According to DFT-LDA, the Br_Te defect in Zr₆AlTe₂ in P31m (1 in 6) (remark: doubtful: it includes the strain energy of another functional's geometry) has a ΔE_sub of 0.99 eV.

According to B3PW91, the Znᵢ (q = 0) defect in Zn₃STe₂ in C222 (24-atom cell) has a computed widest band gap in the vicinity of the Fermi level of 1.230 eV and a computed occupied-unoccupied gap of 1.230 eV.

At the GGA-PBEsol level, the As_Se defect in MgCd₂SSe₂ in Imm2 (1 in 10) shows a ΔE_sub of 2.36 eV.

At the r2SCAN+D3(BJ) level, V substituting for Ta (site 3 of 3) in Ta3WO6 in R3 (1 in 12) (remark: doubtful: the cells may differ in a second way, such as a distortion that only some of them made, so their differences needn't come from the stated change) shows a N(E) within ~0.4 eV of EF of 0.258 states/eV per atom.

At the r2SCAN+SOC level, a (110) slab of ordered Nb₂W₀.₅Mo₂.₅ in P4/mmm (6.8 Å film) shows a workfunction of 4.62 eV.

According to GGA-PBEsol, a (100) slab of ordered CdSe₀.₅Te₀.₅ in P4/nmm (8.3 Å film) has an EA of 3.87 eV.

At the r2SCAN+SOC level, a (10-10) slab of Sc₃Ru₃Ge₂Si in P-62m (17.9 Å film) shows a N(E) within ~0.2 eV of EF of 0.367 states/eV per atom.

According to GGA-PBEsol, the Sb_Cu (q = 0) defect in Zr₅CuSb₃ in P6₃/mcm (36-atom cell) has a N(E) within ~0.4 eV of EF of 0.543 states/eV per atom.

According to r2SCAN+D3(BJ), the Va_Se (q = 0) defect (site 3 of 3) in ordered HfSnS₂.₅Se₁.₅ in Pm (24-atom cell, from the pure elements) has a defect formation enthalpy ΔHf of 4.08 eV.

According to r²SCAN, Zr₂RhAu₆ in C2/m has a volume of 17.8 Å3/atom.

According to HSE, the Sr_Rb defect in RbK₂Bi in Fm-3m (1 in 8) has a computed widest band gap in the vicinity of the Fermi level of 0.287 eV and a largest local spin magnetic moment μ_spin of 0.060 μ_B.

According to PET-OMat-S (machine-learned potential), ordered Ta₀.₂₅Nb₀.₇₅Pt₃ in Fmm2 has a formation enthalpy of -0.68 eV atom⁻¹.